Calculated properties

Mn3Pt intermetallic (space group Pm-3m, cubic), (311) slab, film thickness 5.4 Å
functional: PBEsol
remark: doubtful
⟨dNN⟩: 2.492 Å
film thickness (nucleus to nucleus): 4.743 Å
minimum nearest-neighbour distance: 2.430 Å

titanium rhodium arsenide TiRhAs (space group F-43m, cubic), (110) slab, film thickness 10.3 Å
functional: r2SCAN
⟨dNN⟩: 2.470 Å
film thickness (nucleus to nucleus): 8.501 Å
minimum nearest-neighbour distance: 2.408 Å

SrGeSe3 (space group C2/m), (001) surface, 14.1 Å film
functional: r2SCAN
⟨dNN⟩: 2.496 Å
film thickness (nucleus to nucleus): 12.28 Å
minimum nearest-neighbour distance: 2.288 Å

Sc6Zr2Ag intermetallic, thin (10-10)-oriented layer, about 15 Å thick, orientation given in the ordered crystal's axes, with hafnium in place of the outermost scandium
functional: PBEsol
⟨dNN⟩: 2.926 Å
thickness between the outermost atoms: 12.69 Å
separation between a replacement atom and the closest atom in the rest of the thin film: 2.955 Å

ordered Mg0.5Zn0.5O (space group Pmma, orthorhombic), (100) slab, film thickness 6.4 Å
functional: HSE06
⟨dNN⟩: 2.096 Å
film thickness (nucleus to nucleus): 4.299 Å
minimum nearest-neighbour distance: 2.058 Å

cerium titanium oxide CeTi2O6 (space group P-31m, trigonal), (11-20) slab, film thickness 7.6 Å
functional: HSE06
⟨dNN⟩: 1.916 Å
film thickness (nucleus to nucleus): 6.845 Å
minimum nearest-neighbour distance: 1.820 Å

Zr4GeC2S (space group P-6m2, hexagonal), (11-20) slab, film thickness 6.7 Å
functional: r2SCAN
⟨dNN⟩: 2.288 Å
film thickness (nucleus to nucleus): 5.564 Å
minimum nearest-neighbour distance: 2.160 Å

CaPtCuGa2 intermetallic (space group P4/nmm, tetragonal), (100) slab, film thickness 4.3 Å
functional: r2SCAN
⟨dNN⟩: 2.554 Å
film thickness (nucleus to nucleus): 2.799 Å
minimum nearest-neighbour distance: 2.456 Å

ordered HfAs0.5P0.5 (space group R-3m, rhombohedral), (10-10) slab, film thickness 4.3 Å
functional: PBEsol
⟨dNN⟩: 2.617 Å
film thickness (nucleus to nucleus): 3.374 Å
minimum nearest-neighbour distance: 2.535 Å

ordered ZnS0.25Te0.75 (space group I-42m, tetragonal), (100) slab, film thickness 8.8 Å
functional: HSE06
⟨dNN⟩: 2.421 Å
film thickness (nucleus to nucleus): 6.472 Å
minimum nearest-neighbour distance: 2.227 Å

Ni2Sn3, (0001) film, about 12 Å thick, with In for the outermost Sn
functional: PBEsol
⟨dNN⟩: 2.536 Å
thickness between the outermost atoms: 10.54 Å
separation between a replacement atom and the closest atom in the rest of the thin film: 2.602 Å

lanthanum yttrium oxide LaYO2 (space group R-3m, rhombohedral), (11-20) slab, film thickness 13.4 Å
functional: r2SCAN
⟨dNN⟩: 2.224 Å
film thickness (nucleus to nucleus): 11.42 Å
minimum nearest-neighbour distance: 2.126 Å